Tl$_{3}$Pb$_{2}$NpS$_{6}$ [C2/m] / HSE06 / computed direct gap E$_{g}$^dir 1.39 eV